Simulation summary

We ran r²SCAN+U on Mo₂Ba₅O₁₀ [Cc, No. 9] and found that its elastic constant C46 is 2.6 GPa. We ran DFT-r2SCAN on Zn₇Au₄Ca₃ [C2/m, No. 12] and found that its modulus of elasticity in shear is 26.9 GPa, its Young's modulus is 72.2 GPa, its Poisson's coefficient ν is 0.34, its mass density is 8.56 g/cm³, its bulk modulus is 76.8 GPa and its A^U is 0.53. We ran r²SCAN+rVV10 on C9H8F7NSi [P-1] and found that its energy above the convex hull is 443 meV per atom, its E_coh is 4.74 eV/atom and its mass density is 1.83 g/cm³. We ran DFT-r2SCAN on SnGaRh [F-43m, No. 216] and found that its atomic volume is 19 Å3/atom. We ran DFT-r2SCAN on Al₇Ag₂Gd₃ [R-3m, No. 166] and found that its lightness in the CIE L*a*b* color space is 80, its CIE a* is 0.00, its CIELAB b* is 0.00 and its CIELAB chroma is 0.00. We ran r²SCAN+rVV10 on C₃H₈N₁₀O [P-1, No. 2] and found that its average Bader volume of C is 5.9 Å^3, its average Bader volume of H is 3.1 Å^3, its average Bader volume of O is 17.6 Å^3 and its average Bader volume of N is 13.2 Å^3. When Cs₃LaN₁₈ [P-1, No. 2] is calculated with DFT-r2SCAN, the n(Cs 5p) per atom summed over filled states is 6.0, the barycentre of the filled part of the Cs 5p band referenced to the valence band edge E_v is -6.99 eV, the n(La 5d) per atom summed over filled states is 1.3, the barycentre of the filled part of the La 5d band referenced to the valence band edge E_v is -4.34 eV, the n(La 4f) per atom summed over filled states is 0.2 and the barycentre of the filled part of the La 4f band referenced to the valence band edge E_v is -2.24 eV. When ScTiIrGa [P4mm] is calculated with DFT-r2SCAN, the position of the reflectivity dip is 400 nm and the reflectance at the local minimum of the reflection spectrum is 45 %.